DFT results

Sc5SbSe5 (C2/m) by r2SCAN => particle elongation (Gibbs–Wulff construction) 1.03, flatness of the minimum-surface-energy crystal shape 1.2, Wulff area fraction of the main facet family 38 %, mean surface energy of the equilibrium morphology 0.47 J/m2, E_f of a 5 nm nanoparticle -1.662 eV/atom, sphericity of the Wulff shape 0.81
La2O (P4/mmm, #123) by r2SCAN+rVV10 => particle elongation (Gibbs–Wulff construction) 1.06, flatness of the minimum-surface-energy crystal shape 1, Wulff area fraction of the main facet family 30 %, mean surface energy of the equilibrium morphology 0.96 J/m2, E_f of a 5 nm nanoparticle -1.883 eV/atom, sphericity of the Wulff shape 0.94
NaHf5Ti2Si7Te7 (C2/m, #12) by r2SCAN => particle elongation (Gibbs–Wulff construction) 1.03, flatness of the minimum-surface-energy crystal shape 7.75, Wulff area fraction of the main facet family 77 %, mean surface energy of the equilibrium morphology 0.29 J/m2, E_f of a 5 nm nanoparticle -0.669 eV/atom, sphericity of the Wulff shape 0.51
Hf7TeO16 (Pc, #7) by r2SCAN => particle elongation (Gibbs–Wulff construction) 1.06, Wulff area fraction of the main facet family 72 %
CuMg4O5 (I4/mmm, #139) by r2SCAN => particle elongation (Gibbs–Wulff construction) 1.11, flatness of the minimum-surface-energy crystal shape 1, Wulff area fraction of the main facet family 69 %, mean surface energy of the equilibrium morphology 0.97 J/m2, E_f of a 5 nm nanoparticle -2.411 eV/atom, sphericity of the Wulff shape 0.81
WIr8Tl (Cmcm, #63) by r2SCAN => particle elongation (Gibbs–Wulff construction) 1.06, flatness of the minimum-surface-energy crystal shape 8.59, Wulff area fraction of the main facet family 83 %, mean surface energy of the equilibrium morphology 0.64 J/m2, sphericity of the Wulff shape 0.47
TlGd4Al3Ta2O16 (C2/c) by r2SCAN+rVV10 => particle elongation (Gibbs–Wulff construction) 1, flatness of the minimum-surface-energy crystal shape 3.76, Wulff area fraction of the main facet family 66 %, mean surface energy of the equilibrium morphology 0.85 J/m2, E_f of a 5 nm nanoparticle -3.282 eV/atom, sphericity of the Wulff shape 0.69
AuIn2S3Cl (R-3m, #166) by r2SCAN+rVV10 => particle elongation (Gibbs–Wulff construction) 1, flatness of the minimum-surface-energy crystal shape 1.02, Wulff area fraction of the main facet family 41 %, mean surface energy of the equilibrium morphology 0.47 J/m2, E_f of a 5 nm nanoparticle -0.630 eV/atom, sphericity of the Wulff shape 0.94